Compound, Symmetry, Functional, Result
Fe3Si4, C2/m, DFT (r2SCAN), minimum Fe–Si interatomic distance 2.34 angstrom; NN Si–Si separation 2.37 angstrom
triclinic NaClO₄·2H₂O, P1̄, r2SCAN+rVV10, atomic volume 10.7 Å^3/atom